First-principles data

compound	system	functional	remark	result
Si(100)-(2×1) with a monolayer of hydrogen (one H on every dimerized Si)	reaction Si-H* + SiMe3(NHSiMe3) → Si-NHSiMe3* + SiHMe3 (ligand's swap with surface hydrogen), 1.18 nm² surface cell	HSE06-D3(BJ)//r²SCAN+rVV10 with a ωB97M-V cluster correction	not checked against measurements	E(TS) − E(adsorbed reactants) 1.99 eV; transition-state energy relative to the separated reactants 1.38 eV; reverse barrier from the adsorbed products 1.93 eV; overall barrier height including desorption, max(Ej − Ei) over all states i and later states j 1.99 eV
(111) surface of germanium with one F atop every top-layer Ge atom	etch step Br2(g) → Br (on a further Ge) + Br (on the site's own Ge), with the surface's Ge-Ge and Ge-Ge (the named bond) parted (the first reaction of Br2 near the Ge-Ge back bond of (*Ge)2GeF2; once the site has reacted with 1 F2), surface unit cell of 1.25 nm²	rev-vdW-DF2//r²SCAN+rVV10	r2SCAN+rVV10 missed its lab check on barriers; an adsorbed atom starts beneath the surface; another bond may react more easily	forward activation barrier starting from the adsorbed reactant 0.69 eV; transition-state energy relative to the separated reactants 0.46 eV; energy barrier for the back reaction 1.44 eV; effective activation energy Ea,eff (largest uphill climb from any state to a later one) 0.69 eV